Computed values

[HSE] hafnium cobalt germanide HfCoGe in #190: electronic density of states near the Fermi level (within about 0.4 eV) = 0.277 states/eV per atom
[r²SCAN+D3(BJ)] WRu5Si4 in P4/mmm, neutral Ru-on-W antisite, 40-atom cell: electronic density of states near the Fermi level (within about 0.4 eV) = 0.250 states/eV per atom
[GGA-PBEsol] Y2SbTe in R-3m, neutral O interstitial, 28-atom cell: electronic density of states near the Fermi level (within about 0.4 eV) = 0.327 states/eV per atom
[TM] Nb-Pt-Al compound Nb₂Pt₉Al in #123: electronic density of states near the Fermi level (within about 0.4 eV) = 0.747 states/eV per atom
[HSE12s] Sr-Ir-Ga compound Sr₂IrGa₂ in #12, neutral Sr vacancy (V_{Sr}) (next to 5 Ga and 3 Ir), 30-atom supercell: electronic density of states near the Fermi level (within about 0.4 eV) = 0.562 states/eV per atom
[r²SCAN+rVV10] Ti2WCuAl8 in Amm2, Ga substituting for Al (next to 8 Al, 1 Cu, 2 Ti and 1 W), 1 in 24: electronic density of states near the Fermi level (within about 0.4 eV) = 0.401 states/eV per atom
[GGA-PBEsol] Sr-Mg-Rh compound SrMg₂Rh in #63, substitutional Li on the Mg site (Li_{Mg}), site fraction 1/16: electronic density of states near the Fermi level (within about 0.4 eV) = 0.502 states/eV per atom
[r²SCAN+rVV10] magnesium ruthenium boride MgRu₂B₂ in #127, substitutional Co on the Ru site (Co_{Ru}), site fraction 1/12: electronic density of states near the Fermi level (within about 0.4 eV) = 0.347 states/eV per atom
[GGA-PBEsol] Hf-Ga compound Hf₅Ga₆ in #65: electronic density of states near the Fermi level (within about 0.4 eV) = 0.494 states/eV per atom
[SCAN+rVV10] Ba2CuN2 in I4/mmm, Rb substituting for Ba, 1 in 10: electronic density of states near the Fermi level (within about 0.4 eV) = 0.611 states/eV per atom
[GGA-PBEsol] Mg-Sc-Ga compound MgScGa in #157, substitutional Sn on the Ga site (Sn_{Ga}) (next to 6 Mg and 3 Sc), site fraction 1/9: electronic density of states near the Fermi level (within about 0.4 eV) = 0.566 states/eV per atom
[HSE] Mg5Pt20Zn14Sn in I4/m (remark: doubtful): electronic density of states near the Fermi level (within about 0.4 eV) = 0.197 states/eV per atom